First-principles data

Calculations on Zr₃PdAu₅Al₃ (space group #44) with EAM (force field) (remark: doubtful: the cell and its end members may not have kept one structure) yield an enthalpy of mixing ΔH_mix from the Fm-3m end members ZrAu₂Al and ZrPd₂Al of 0.429 meV per atom.

Calculations on ZrPdAuAl (space group #44) with HSE03 (remark: doubtful: the cell and its end members may not have kept one structure) yield an enthalpy of mixing ΔH_mix from the Fm-3m end members ZrAu₂Al and ZrPd₂Al of -10.03 meV per atom.